DFT results

Crystal	System	Functional	Average Bader charge of Ti [e]	Average Bader charge of Hf [e]	Average Bader charge of Zr [e]	Average Bader charge of O [e]
polar o-Hf$_{0.5}$Zr$_{0.5}$O$_2$ with 6.25% of the cations replaced by Ti	clamped to the polar phase's (001) plane at -2% biaxial strain, in its own lowest orientation, one quasi-random Hf15Zr15Ti2O64 cell	r²SCAN+rVV10	2.35	2.73	2.69	-1.34